Task: estimate the PBEsol ΔSCF on r²SCAN+rVV10 geometries result for a C atom (in C3H9Si; bonded to 3 H and Si; one of 3 alike) of the adsorbed product of the step O-H* + SiMe3(NMe2) → O-SiMe3* + HNMe2 on α-quartz SiO₂(0001) with a geminal silanol density of 9.7 nm⁻² (surface coverage 0.70 nm⁻²) (remark: not checked against measurements; the product may have lower forms).
Answer: C 1s core-electron binding energy (CEBE) relative to that of C with 3 H and one Si as bonded neighbours in the free Me3SiNMe2 molecule -0.12 eV